{"compound": "CoSi", "space_group": "P213", "system": "unsupported 1.27-nm-thick nanosheet with (111) faces, made, [10-1] transport at 300 K, 20 atomic planes, top and bottom surfaces differ, upper one terminated by Co and cut 0.71 Å above the nearest underlying Si plane", "method": "r2SCAN", "remark": "not checked against measurements; magnetic here, unlike the bulk, perhaps spuriously; functionals differ widely on its moments", "ballistic conductance per unit width for a Fermi level shift of -0.2 eV [G₀/nm]": 2.41, "ballistic conductance per unit width for a Fermi level shift of -0.1 eV [G₀/nm]": 1.55, "ballistic conductance per unit width for a Fermi level shift of +0.1 eV [G₀/nm]": 1.35, "ballistic conductance per unit width for a Fermi level shift of +0.2 eV [G₀/nm]": 2.99}
{"compound": "single Rh adatom on β-Si3N4(0001) with 6.0 Si-H and 6.0 NH per nm²", "system": "incl. any reaction with the surface", "method": "PBEsol", "remark": "the same calculation in r2SCAN+rVV10 missed its lab check; it reacts with the surface, and a lower structure may well be missing", "single-atom adsorption strength relative to the gas-phase atom (higher = more strongly bound) [eV]": 3.75}
{"compound": "SrHfO3 perovskite (2 La_Sr + 1 Sr vacancy per 8 f.u.)", "system": "lowest-energy ordering sampled, stress-free Pm structure, pseudocubic axes labeled so that a ≤ b ≤ c", "method": "PBEsol", "remark": "not checked against measurements; includes local shifts around the defects", "average polar shift of Hf in the a direction [Å]": 0.000, "average polar displacement of Hf along b [Å]": 0.010, "average Hf polar off-centering along c [Å]": 0.010, "ionic polarisation (point-charge model, formal valences) [μC/cm²]": 3.5}
{"compound": "N2 on Mo(321)", "method": "r²SCAN+rVV10//rev-vdW-DF2", "remark": "the same calculation in rev-vdW-DF2 missed its lab check on binding energies", "free energy of adsorption with harmonic vibrational contributions at 200 °C and 10 Pa [eV]": -0.83, "free energy of adsorption with harmonic vibrational contributions at 300 °C and 10 Pa [eV]": -0.58, "free energy of adsorption with harmonic vibrational contributions at 400 °C and 10 Pa [eV]": -0.32}